Q: What does HISS give for the (100) face of tetragonal ordered Mg0.2Hg0.4Zn0.4Se [I-4m2, #119] (film thickness 4.2 Å)?
A: The electron affinity is 3.56 eV.

Q: What does TM give for the (100) face of tetragonal SrGaAlS4 [P4/nbm, #125] (film thickness 11.0 Å)?
A: The electron affinity is 3.40 eV.